Calculated properties

Formula	Space group	Method	Cell volume per atom [Å^3/atom]
PtAu3	R-3m	r2SCAN meta-GGA	16.9